Calculated properties

At the MS0 level, the (100) surface of Mg2Au2Ag3 (C2/m) (8.8 Å film) (remark: doubtful: it includes the strain energy of another functional's geometry) shows a specific surface energy of 1.19 J m-2. At the WC level, Li$_{\mathrm{Zn}}$ in La$_{2}$O$_{6}$PtZn (C2/m) (1 in 4) (remark: doubtful: it includes the strain energy of another functional's geometry) shows a ΔE$_{sub}$ of -0.37 eV. According to PET-MAD-S 1.6 (machine-learned potential), Ag$_{2}$CuPd$_{6}$V$_{3}$ (Cmmm) has an E$_{form}$ of -0.20 eV/atom. According to r2SCAN-L, a neutral C interstitial in IrCu3 (P63/mmc) (24-atom cell) has a N(E) within ~0.4 eV of E$_{F}$ of 0.719 states/eV per atom. According to PET-OMAD-S (machine-learned potential), La$_{\mathrm{Y}}$ (8-fold site) in Mn5Si3-type Si$_{3}$Y$_{5}$ (1 in 20) has a ΔE$_{sub}$ of 0.72 eV. According to DFT-HSE06, the (1 0 0) facet of N$_{3}$Zr$_{4}$ (I4/mmm) (6.8 Å film) has a theoretical E$_{g}$ of 0.00 eV. At the DFT-HSE06 level, the (1 1 0) facet of GeRhY (Pnma) (7.2 Å film) (remark: doubtful: it includes the strain energy of another functional's geometry) shows a specific surface energy of 1.73 J m-2. At the DFT (LDA) level, V$_{\mathrm{Cs}}^{×}$ in CsH$_{6}$AsC$_{2}$Se$_{2}$ (C2/c) (48-atom cell) shows a total magnetization of the cell of 0.914 μ_B and a maximum atom-resolved spin moment of 0.091 μ_B. According to DFT-PBEsol, HgN$_{2}$ (C2/m) has a lowest q = 0 optical phonon frequency ν$_{opt}$ (minus sign if imaginary) of -25.71 1/cm. At the r2SCAN+D3(BJ) level, ReSTe (P$\bar{1}$) (remark: doubtful: two programs disagree under rVV10) shows a conduction-band effective mass of 0.72 m_0. At the SCAN+rVV10 level, a 2D sheet of ScSe$_{2}$ (P$\bar{1}$) (2 layers) shows an EA of 4.64 eV. At the DFT-HSE06 level, the (1 0 0) facet of CuHfPdPt (I$\bar{4}$m2) (5.9 Å film) shows a vacuum work function of 4.31 eV. According to DFT-r2SCAN, Ni2AgAl3 (P3m1) has a unit cell dimension a of 2.777 Å and a lattice parameter c of 12.39 Å. According to PET-OMAD-S (machine-learned potential), AgSe$_{5}$Sn$_{4}$ (I4/m) has an E$_{form}$ of -0.38 eV/atom. According to DFT-HSE06, a thin film exposing the (11$\bar{2}$0) face of CrFrSe$_{2}$ (about 8 Å thick (on the ordered crystal's own axes), with Cs for the outermost Fr) has a maximum atom-resolved spin moment of 3.248 μ_B. According to DFT-HSE06, AlInP$_{2}$ (I$\bar{4}$2d) has a cell volume per atom of 22.8 A^3/atom. According to DFT-HSE06, Hf$_{\mathrm{Ti}}$ in Cu$_{2}$Rb$_{2}$S$_{4}$Ti (P4$_{2}$/mcm) (1 in 4) has a ΔE$_{sub}$ of -0.03 eV. According to DFT-r2SCAN, the (11$\bar{2}$0) facet of Mg$_{2}$PtSr (R3m) (13.8 Å film) has a vacuum work function of 3.07 eV. According to BEEF-vdW, NiPtRh$_{2}$ (P4/mmm) has a N(E) within ~0.4 eV of E$_{F}$ of 1.425 states/eV per atom, a spin polarization ratio near the Fermi energy of -23.95 % and a maximum atom-resolved spin moment of 0.835 μ_B. According to DFT-HSE06, As$_{2}$BaSe$_{6}$Te$_{2}$ (P$\bar{1}$) has a theoretical E$_{g}$ of 1.26 eV. According to BEEF-vdW, V$_{\mathrm{Mg}}^{×}$ in Mg$_{3}$Rh$_{2}$RuSn$_{3}$ (P$\bar{6}$2m) (27-atom cell, from the pure elements) (remark: doubtful: it includes the strain energy of another functional's geometry) has a formation energy of 1.53 eV. At the AM05 level, the (1 0 0) facet of As$_{2}$CsNaPt (Cmcm) (10.2 Å film) shows an ionisation energy of 1.49 eV. According to DFT-PBEsol, Ba$_{2}$O$_{5}$RbTa (Immm) has a static dielectric constant κ of 28.8. At the r2SCAN+D3(BJ) level, a 2D sheet of HfNb$_{2}$Se$_{6}$ (C2/m) (2 layers) shows a vacuum work function of 5.30 eV. According to DFT-r2SCAN, the (1 0 0) facet of As$_{5}$GaIn$_{4}$ (I$\bar{4}$m2) (4.2 Å film) has an EA of 3.86 eV. At the DFT-r2SCAN level, a thin film exposing the (11$\bar{2}$0) face of GeHgS (about 9 Å thick, with Sn for the outermost Ge) shows an EA of 3.94 eV. According to DFT-r2SCAN, the (1 1 0) facet of Ag$_{3}$PtZn$_{4}$ (P4/mmm) (6.1 Å film) has a specific surface energy of 1.17 J m-2. According to DFT-PBEsol, AsPb$_{3}$Zr$_{5}$ (P6$_{3}$/mcm) has a N(E) within ~0.4 eV of E$_{F}$ of 0.507 states/eV per atom. At the vdW-DF-cx level, Fr2RbNbTe4 (I-42m) shows a conduction-band effective mass of 0.81 m_0. At the DFT-HSE06 level, stannite Cu2CdSnS4 (I-42m) (remark: doubtful) shows a theoretical maximum gap around the Fermi energy of 1.112 eV. Measurements on it find a band gap of 1.29 eV (stannite, direct). At the HSEsol level, the (11$\bar{2}$0) facet of C$_{3}$CrMoW (P3m1) (4.3 Å film) (remark: doubtful: it includes the strain energy of another functional's geometry) shows a specific surface energy of 3.99 J m-2. According to PBEsol+D3, a 2D sheet of AlGaS$_{3}$ (Cmc2$_{1}$) (1 layer) has an ionisation energy of 6.66 eV.